First-principles data

Crystal; Symmetry; Case; Functional; Result
TaSeS; R3m; -; PBE+D3(BJ); "lattice parameter a 3.379 Å; lattice parameter c 36.05 Å; density 8.162 g/cc; mean distance to the closest neighbouring atom 2.509 Å; mean layer spacing 6.009 Å"
CoPt2NiSi4; Pm; Ag substituting for Pt (next to 2 Co, 2 Pt and 6 Si), under +0.5% of biaxial strain in the (001) plane (on the ordered crystal's own axes), 12.5% Ag; PBE; "lattice parameter a 5.400 Å; b 3.445 Å; lattice parameter c 5.902 Å; ⟨d_NN⟩ (dopant site, 10-fold coordination) 2.677 Å; relative variation of the volume per atom 0.381 %"
Al2PAs; R3m; Zn substituting for Al (next to 3 As and 1 P), under -1% of biaxial strain in the (0001) plane ({111} on the underlying cubic axes), 1 in 14; PBEsol; "lattice parameter a 3.902 Å; lattice parameter c 19.51 Å; ⟨d_NN⟩ (dopant site, 4-fold coordination) 2.399 Å; relative variation of the volume per atom 0.454 %"
rhombohedral YSc3InN5; R3m; -; PBEsol; "lattice parameter a 3.255 Å; lattice parameter c 39.49 Å"